formula & space group & system & method & remark & result \\
\hline
trigonal Ta2Si3C5 & No. 156 & -2.25% uniaxial deformation along [0001], cell otherwise fixed & SevenNet-l3i5 (machine-learned potential) & without LO-TO splitting & highest zone-center phonon 881 cm-1 \\
trigonal BaZrV2O8 & No. 164 & - & r²SCAN & - & calculated smallest direct gap 3.442 eV \\
triclinic Ge4RuP4 & No. 1 & (001)-plane biaxial strain: +3% & GGA-PBEsol & - & lowest optical phonon at the zone centre (negative if imaginary) 125.6 cm⁻¹ \\
hexagonal ZrCuAl & No. 194 & cell parameters taken from TiCuAl & r²SCAN & doubtful & resistivity at 300 K 39 μΩ cm \\
tetragonal MgMoNi2C & No. 123 & - & GGA-PBEsol & - & density 6.885 g/cm³; mean distance to the nearest neighbour 2.104 Å; lattice constant a 3.844 Å; lattice constant c 4.076 Å; mean distance from the Mo site to its 2 nearest neighbours 2.038 Å \\
Sc3SbSe2Te4 & R3m & - & N12 & - & calculated band gap 0.2 eV \\
Al5P4As & Imm2 & - & PET-OMat-S+D3(BJ) (machine-learned potential) & - & bulk modulus 85 GPa \\
Ru2CO & R3m & - & r²SCAN & doubtful: the gap is so narrow that the bands may be inverted & electron effective mass 0.63 m_e \\
orthorhombic Mo2CoB2 & No. 71 & - & r2SCAN+SOC & - & volume 10 Å³/atom \\
trigonal Pd2AuAgSn & No. 156 & - & r2SCAN-L & - & density of states within about 0.2 eV of the Fermi level 0.438 states/eV per atom \\
Hf2CSn MAX phase & P63/mmc & - & HSE & - & calculated band gap 0.0 eV \\
Eu2PdCuP2 & P-6m2 & - & HSE & - & lowest optical phonon at the zone centre (negative if imaginary) 71.77 cm⁻¹ \\